First-principles data

* Zr4C2SbAs [P-6m2], neutral O interstitial, 32-atom cell: DFT (r2SCAN) largest shift of a host atom 0.323 Å
* Hf2Ge [I4/mcm]: hybrid DFT (HSE06) density of states within about 0.4 eV of the Fermi level 0.277 states/eV per atom
* iron monoboride (FeB) [Cmcm], (100) facet, 5.7-Å-thick slab: DFT (PBEsol) work function 4.79 eV; vs experiment: FeB (Pnma): work function = 3.6 eV
* Ti$_2$MnTe$_6$, neutral Ti vacancy in a sheet, 27-atom supercell: DFT (r2SCAN) density of states within about 0.4 eV of the Fermi level 0.442 states/eV per atom, spin polarisation near the Fermi level 1.51 %, net spin moment of the cell 7.93 μB, largest spin moment on one atom 3.236 μB
* Ti$_2$TaNbO$_8$(010) surface [Immm], 9.9-Å-thick slab: PBEsol+DMFT largest lasting moment of a d shell in the paramagnet 1.167 μB, largest instantaneous moment of a d shell 1.752 μB
* Fe$_3$Al$_2$Si(10$\bar{1}$0) surface [P6$_3$/mmc], 8.3-Å-thick slab: HISS net moment 1.22 μB/atom
* Cs$_4$RuO$_4$ [I4/m]: hybrid DFT (HSE06) (remark: not the ground state) net moment 0.22 μB/atom
* ScBiGa4Al2N8 [Pm]: BEEF-vdW computed band gap 0.65 eV